Simulation summary

| compound | case | theory | remark | nuclear quadrupole coupling constant (NQCC) of gallium-69 [MHz] | nuclear quadrupole coupling asymmetry η | local spin population from Voronoi analysis [electrons] | atomic s spin population ρs (PAW sphere) [electrons] | site-projected net spin of p character (PAW sphere) [electrons] | d contribution to the site's PAW-sphere spin magnetisation [electrons] |
|---|---|---|---|---|---|---|---|---|---|
| hexagonal GaN | Ca_{Ga}-Fe_{Ga} associate, charge +1, spin 5/2, about Cs symmetry, nucleus: Ga with 4 N at 1.91 to 1.96 Å, 3.23 Å from the atom with the most spin, mean of 2 alike | HSE06 hybrid DFT | the ground state is unsure | -16.1 | 0.69 | 0.017 | 0.004 | 0.014 | 0.001 |